First-principles data

- monoclinic gallium sesquioxide, vanadium-for-Ga substitution, Ga site with 4 O ligands, mean bond length 1.84 Å, net spin moment 0 μB when the charge is +2 and 1 μB when it is +1, metastable geometry at charge +1: DD-r2SCAN (remark: the host also self-traps holes; such values missed their lab check) emission FWHM at 0 K for hole capture in charge state +1 0.62 eV